Calculated properties

Crystal; Case; Functional; Remark; Result
clean RuAl(110); "surface Ru atom (bonded to 6 Al and 4 Ru, and to C and Si of the adsorbate; 0.3 Å above the adsorbate-free surface's top heavy atom) beside reacted SiMe3F (split into C2H6FSi (on Ru) and CH3 (on Ru)), 1.00 nm⁻² coverage"; r²SCAN ΔSCF on r²SCAN+rVV10 geometries; "its lab check passed, but had no case like this; other products may be lower"; "core-level Ru 3d5/2 binding-energy shift (relative to the substrate's own line) 0.49 eV; initial-state part of the Ru 3d5/2 shift (relative to the substrate's own line) 0.47 eV; final-state (screening) part of the Ru 3d5/2 shift (relative to the substrate's own line) 0.02 eV"
Mo(110) slab with a p(2×1) array of O adatoms in threefold-coordinated hollows (½ monolayer); "Ru atom (in C6H8Ru; bonded to 4 C, and to O and 3 Mo of the surface) of reacted (benzene)(1,3-cyclohexadiene)ruthenium (split into C6H8Ru (on Mo and O) and C6H6 (with no bond to the surface)), 0.89 nm⁻² coverage"; RPBE ΔSCF on r²SCAN+rVV10 geometries; "not checked against measurements; other products may be lower; less sure for a transition metal in a compound"; core-level Ru 3d5/2 binding-energy shift (relative to Ru bonded to 10 C in gaseous Ru(C6H6)(chd), after adding the adsorbate-free surface's work function) -0.77 eV
bare Ru(0001); Ru atom (bonded to 7 C, and to 3 Ru of the surface) of intact adsorbed tricarbonyl(2,3-dimethylbutadiene)ruthenium, coverage 0.99 per nm²; RPBE ΔSCF on r²SCAN+rVV10 geometries; "not checked against measurements; at best metastable, as a reacted form is lower; less sure for a transition metal in a compound"; core-level Ru 3d5/2 binding-energy shift (relative to Ru bonded to 7 C in gaseous Ru(dmbd)(CO)3, after adding the adsorbate-free surface's work function) -1.75 eV